- monoclinic Mo4S3Se2Te3 (Pm), O_i× center, 24-site supercell: ωB97X calculated largest spacing between adjacent energy levels near the Fermi level 5.636 eV, calculated ε(lowest unoccupied) − ε(highest occupied) 5.636 eV
- PtAu (Pmmn): DFT (LDA) calculated bandgap energy 0.0 eV [lab value: Au0.5Pt0.5 (alloy): band gap 0 eV (metallic, no gap)]
- VOF (Pnma), (001) surface, 10.3 Å film: DFT-PBEsol E_vac − EF 4.9 eV
- tetragonal calcium beryllium nitride (CaBe2N2) (I4/mcm), (100) slab, t_film = 8.3 Å: GW (G₀W₀@PBE) calculated bandgap energy 3.6 eV